DFT results

According to r2SCAN+rVV10, α-SiO₂(0001) (quartz, bare siloxane termination + 2.8 adsorbed HCl per nm²) (A = 1.44 nm² per surface cell) (remark: a rebuilt layer, which a real surface needn't reach; from a provisional projection) has a mean pre-modification ICOHP of the unbroken back bonds to O for a lifted surface Si atom that binds 1 added Cl of -9.12 eV and an average ICOHP(Si–O) after modification over the back bonds that remain intact for a lifted surface Si bound to 1 added Cl of -8.83 eV.

According to DD-PBE0 on HSE06 geometries, the As_Si-Oᵢ complex in 4H-silicon carbide (4H polytype, charge 0, spin 1/2, on the quasi-cubic site of Si, about C1 symmetry, nucleus: Si with 1 O at 1.63 Å and 3 C at 1.85 to 1.87 Å, with the most spin) (remark: this charge is never the stable one; probably depends on the cell's size) has a spin density integrated over the atom's Voronoi cell of 0.179 electrons.

According to DFT-HSE06, yttrium–titanium co-doped tetragonal ZrO₂ (P42/nmc), on 12.5% and 6.25% of cation sites respectively, with 3.12% of O sites vacant as compensation (stress-free, Zr₂₆Y₄Ti₂O₆₂ SQS supercell, one configuration) (remark: not checked against measurements; the tetragonal cell is distorted, and is tetragonal only on average) has a calculated band gap (counting any defect levels) of 5.10 eV.

According to RPBE + defect scattering theory, interstitial Al in PdAl in P213 (remark: not checked against measurements; may not be converged with the cell's size; another form has nearly the same energy) has a specific residual resistivity (dilute limit) of 15.0 μΩ cm per at.%.

At the HSE06 on r2SCAN geometries level, an O atom (neighbours Ga at 1.85 Å (which has 4 O), Zn at 1.94 Å (4 O), Zn at 1.98 Å (4 O); 2.39 Å from the defect) at interstitial H (charge 0; as H on metal; nearest metals Zn at 2.0 Å, Ga at 2.3 Å, Ga at 2.5 Å, Zn at 2.6 Å and Zn at 2.7 Å) in a-InGaZnO₄ (remark: a learned potential made the glass; the structure isn't a minimum in HSE06; this form is never the stable one in HSE06) shows a Ns↑ − Ns↓ in the atom's PAW sphere of 0.003 electrons and an on-site p spin magnetisation within the PAW radius of 0.046 electrons.

At the r2SCAN+rVV10 level, the etch step *WF3 + *F → WF4(g) (the W is an adatom, and takes F from the terrace) on W(110) whose terrace holds 0.9 F atoms per nm² (A = 1.13 nm² per surface cell) (remark: a structure isn't fully relaxed) shows a ZPE correction to ΔEr to the separated products of -0.02 eV.

According to DFT-HSE06, Na on Sb's site in rhombohedral Sb2Te3 in R-3m has a dNN(Na–Te) at q = -2 of 3.11 Å and an off-center distance of the Na dopant, charge state -2 of 0.02 Å.

At the HSE06-D3(BJ)//r2SCAN+rVV10 level, the etch step (*Si)SiF3 → *SiF + SiF2(g) (SiF2 leaving; once the site has reacted with 2 HF) on Si(111) whose top-layer Si atoms each carry one H (A = 1.15 nm² per surface cell) (remark: r2SCAN+rVV10 missed its lab check on desorption) shows a ΔEr for forming the separated products of 2.18 eV and an energy change on desorption of the gaseous product of 0.46 eV.

At the rev-vdW-DF2 level, NH3 adsorbed on bare Ru(10-10) (coverage 1.09 per nm², intact) (remark: the same calculation in r2SCAN+rVV10 missed its lab check) shows an E_slab+ads − E_slab − E_ads,free of -1.28 eV.

According to HSE06 + a hydrogenic model with r2SCAN's band mass, the Clᵢ defect in InAs (indium arsenide) (remark: a lower state may be missing; spin-orbit coupling matters here, and is left out; this method missed its lab check) has a (0/+) defect level above the top of the valence band of 0.43 eV and a (0/+) defect level below the bottom of the conduction band of 0.00 eV.

At the DFT-r2SCAN level, a substitutional chlorine impurity (Cl_O) in an amorphous oxide of In and Zn in the atomic ratio 1:2 (at an O site with original Zn–O bonds of 1.96 and 2.03 Å and In–O bonds of 2.06 and 2.46 Å) (remark: a learned potential made the glass; not checked against measurements; one site in one model; the ion has left its site, so it's more like an interstitial near a neutral vacancy; in a larger cell the conduction band may take its electrons; a lower form of another sort isn't counted) shows a (-/+) defect level below the bottom of the conduction band of -0.65 eV.

According to DFT-r2SCAN, an O atom (bonded to 3 In and 1 Ga; to 2 In and 1 Ga without the defect; 3.25 Å from the defect) at interstitial H (charge -1; as a hydroxyl; nearest metals In at 2.6 Å, In at 2.7 Å, Ga at 2.8 Å, In at 2.8 Å and In at 3.0 Å) in amorphous In-Ga-O with In:Ga = 1:1 (remark: such values missed their lab check; a learned potential made the glass; the structure isn't a minimum in HSE06; metals trap two of the electrons, and in HSE06 such forms are almost never as stable as charge +1; includes a lasting rearrangement of the glass) has an electric quadrupole coupling constant C_Q of the O-17 nucleus of -2.11 MHz and an electric field gradient asymmetry parameter of 0.68.

According to HSE06 on r2SCAN geometries, an O atom (bonded to 1 In and 3 Zn; 3.00 Å from the defect) at an O vacancy holding one H (charge -1; as H on metal; the missing O was bonded to 1 In, 1 Ga and 1 Zn; nearest metals Ga at 1.8 Å, Zn at 2.1 Å, In at 2.7 Å, In at 3.0 Å and Zn at 3.0 Å) in amorphous oxide with a metal composition of In:Ga:Zn = 5:1:6 (remark: such values missed their lab check; a learned potential made the glass; it may ionize in a larger cell; metals trap two of the electrons, and in HSE06 such forms are almost never as stable as charge +1; includes a lasting rearrangement of the glass) has an electric quadrupole coupling constant C_Q of the O-17 nucleus of 1.62 MHz.

According to HSE06 (partly with r2SCAN force constants) + T-matrix and Boltzmann transport, the Pᵢ defect in zinc-blende Ge₀.₅Si₀.₅ (ordered model, q = +1, n_def = 1×10²⁰ cm⁻³, without phonon-carrier scattering) (remark: the same calculation in r2SCAN missed its lab check on dopants that give free carriers; from a small supercell, whose images affect the defect strongly; the real, disordered material conducts heat much less well; rough, as an atom is too loosely held to be harmonic) has a lattice thermal conductivity κL at 300 K for a boundary mean free path of 20 nm of 7.68 W/m·K, a lattice thermal conductivity κL at 300 K for a boundary mean free path of 100 nm of 15.7 W/m·K and a lattice thermal conductivity κL at 300 K for a boundary mean free path of 1000 nm of 31.9 W/m·K.

According to PBE0-D3(BJ)//ωB97X-D3(BJ), dissociative electron ionisation of an isolated Ga(O)H molecule into GaO⁺, atomic hydrogen and 2 outgoing electrons (remark: not checked against measurements) has a thermochemical threshold Eth(0 K) of 12.63 eV.

At the rev-vdW-DF2 level, SiCl₃F surface species on a TaSi₂(101̄2) slab with silicon termination shows a F–Si bond length in the adsorbate of 1.59 Å and a Si–Cl bond length in the adsorbate of 2.03 Å.

According to DFT-PBEsol, wurtzite GaN co-doped with Be on 8.33% of cation sites and O on 8.33% of anion sites (no applied stress, one SQS realization with cell contents Ga₄₄Be₄N₄₄O₄, uniformly poled (one domain)) (remark: the same calculation in r2SCAN+rVV10 missed its lab check) has a piezoelectric strain constant d33 of 2.6 pm/V, a piezoelectric strain constant d31 of -0.9 pm/V, a piezoelectric strain constant d15 of -1.7 pm/V and a clamped-film piezoelectric coefficient d33,f along c of 2.11 pm/V.

According to r2SCAN+rVV10, sphalerite-type GaN with Zn and Ti occupying 12.5% and 12.5% of the cation sublattice, respectively (stress-free, Ga₃₆Zn₆Ti₆N₄₈ SQS supercell, one configuration) has a CN_eff(Ga) of 4.0, a mean bond length at Ga sites of 1.945 Å, a CN_eff(Ti) of 4.0, a mean bond length at Ti sites of 1.921 Å, a CN_eff(Zn) of 4.0 and a mean bond length at Zn sites of 2.020 Å.

At the r2SCAN ΔSCF on r2SCAN+rVV10 geometries level, a surface Hf atom (bonded to 7 O; 1.9 Å below the surface's top heavy atom; one of 3 alike) of HfO₂(1̄11) (monoclinic, hydroxylated, 2.3 terminal OH nm⁻² + 2.3 bridging OH nm⁻²) (remark: its lab check passed, but had no case like this; its calibration, in a metal, may not carry over; less sure for a transition metal in a compound) shows a Hf 4f7/2 binding energy (referenced to the vacuum level, calibrated to one measured line) of 21.28 eV.

According to r2SCAN-D4//ωB97X-D3(BJ), the gas-phase dissociative ionization e⁻ + Ir(C5Me5)(CO)2 → Ir(CO)2 + C5Me5⁺ + 2 e⁻ (remark: not checked against measurements) has a thermochemical threshold Eth(0 K) of 10.68 eV.

At the binary-encounter-Bethe (BEB) theory on Hartree-Fock orbitals with an ωB97M-V threshold level, gaseous ZrCp(OH) (name: (cyclopentadienyl)(hydroxo)zirconium) (remark: not checked against measurements; Hartree-Fock's electronic state may differ from DFT's) shows a total electron-impact ionization cross section Q_ion(8 eV) of 0.832 Å², a total electron-impact ionization cross section Q_ion(10 eV) of 1.87 Å², a total electron-impact ionization cross section Q_ion(12 eV) of 3.17 Å², a total electron-impact ionization cross section Q_ion(15 eV) of 5.06 Å², a total electron-impact ionization cross section Q_ion(20 eV) of 8.56 Å² and a total electron-impact ionization cross section Q_ion(30 eV) of 13.4 Å².

At the a collision-limit estimate on ωB97M-V//PBE0-D3(BJ) level, the gas-phase reaction [WOCl4]2 → 2 WOCl4 (remark: not checked against measurements; at the collision or kT/h limit) shows a log10 of an upper bound on the high-pressure rate constant in s⁻¹ at 200 °C of 13.0.

According to DFT-r2SCAN, C segregant at the N-terminated Rh(111)/WC-type TaN(0001) coincidence interface (1.00 nm² of interface per solute atom, surface cell ratio 16:13, relative rotation 13.9°, residual TaN strain 1.5% / 1.5%) (remark: not checked against measurements; an idealized interface, with no sites tried inside the TaN) has a lowest segregation energy, referenced to an interstitial site in bulk Rh (negative values favour segregation) of -0.28 eV.

According to r2SCAN+rVV10 + spin-orbit coupling, chromium adatom on free-standing monolayer hexagonal BN (remark: the electrons may not be bound; such values missed their lab check) has a (-/0) defect level above the top of the valence band of 5.26 eV and a defect level ε(0/-1) with respect to the vacuum level of -0.78 eV.

At the r2SCAN+rVV10 level, the reaction Ge-H* + HfCl4 → Ge-HfCl3* + HCl (ligand exchange on a hydrogen-ended surface) on H-covered Ge(100)-(2×1) at 1 ML (one H per dimer atom) (lateral cell area of 1.28 nm²) (remark: not checked against measurements) shows an E_ads before reaction (negative = bound) of -0.56 eV, a reaction energy with both reactants and products at infinite separation of 1.15 eV, an energy of the adsorbed products relative to the separated reactants, before desorption of 0.72 eV and a ΔE_des of the gaseous product of 0.43 eV.

According to DFT-HSE06, interstitial H near the interface of SiO2 on Si(001) under 1.5% biaxial tension (0.4 Å from interface 1 in a-SiO₂, bonded to 1 Si for q = +1 and to 1 H for q = -1) (remark: one site in one model; shallow levels aren't counted; includes a wider rearrangement of the stack) has a stable charge q for EV ≤ EF ≤ EC of Si of 1 e.

At the DFT-r2SCAN level, a Zn atom (bonded to 4 O; 2.46 Å from the defect) at an O vacancy (charge 0; the missing O was bonded to 2 Ga and 1 Zn; nearest metals Ga at 1.6 Å, Ga at 1.8 Å, Zn at 2.5 Å, Ga at 3.0 Å and Ga at 3.3 Å) in amorphous Ga-Zn-O with Ga:Zn = 5:1 (remark: such values missed their lab check; a learned potential made the glass) shows a ⁶⁷Zn quadrupole coupling C_Q (eQV_zz/h) of 25.5 MHz and an electric field gradient asymmetry parameter of 0.45.

At the PBE0-D3(BJ)//ωB97X-D3(BJ) level, the dissociative attachment process e + SiOClBr → Br⁻ + SiOCl in the gas phase (remark: not checked against measurements) shows a thermochemical threshold Eth(0 K) of 0.31 eV.

According to HSE06 on r2SCAN geometries, 3C-SiC (space group F-43m) doped with 1.5×10²¹ cm⁻³ B occupying 3.12% of the Si sites (neutral dopants in a periodic supercell, undoped r2SCAN lattice parameters, without SOC) (remark: this method missed its lab check) has a calculated Δ(EC − EV) on doping for the host-like band edges of -0.058 eV.

According to PBEsol on HSE06 geometries, the C_O defect in cassiterite (tin dioxide) (charge -1, spin 1/2, about C2v symmetry, nucleus: Sn with 6 O at 2.03 to 2.07 Å, 4.85 Å from the atom with the most spin, mean of 4 alike) has a spin density integrated over the atom's Voronoi cell of 0.001 electrons.

At the HSE06-D3(BJ)//r2SCAN+rVV10 level, the reaction [CH3O3S]* + Ru(EtCp)2 → EtCp* + [CH3O3S]Ru(EtCp) (Ru(EtCp)2 = bis(ethylcyclopentadienyl)ruthenium) at a full inhibitor layer of methanesulfonic acid (bound by MeSO3H + NH2* → CH3SO3* + NH3; 3.4 per nm²), less one molecule per cell, on amorphous Si3N4 with 4.3 NH2 and 4.3 NH per nm² (1.16 nm² cell) (remark: not checked against measurements; from a constrained structure, not a true saddle; its edge-sharing tetrahedra may be unusually reactive; one patch of a glass that a learned potential made; the slab has a lower form) shows a ΔE‡ relative to the separated reactants of 4.62 eV and an ETS − EIS, with the adsorbed state as initial state (IS) of 5.60 eV.

At the scalar-relativistic Hartree-Fock level, an isolated pair of neutral F and Tc atoms (lowest electronic state found, classical scattering by the repulsive part of the potential, by centre-of-mass energy) (remark: not checked against measurements) shows a momentum-transfer cross section at 100 eV of 2.72 Å², a momentum-transfer cross section at 300 eV of 1.64 Å², a momentum-transfer cross section at 1000 eV of 0.856 Å² and a momentum-transfer cross section at 3000 eV of 0.394 Å².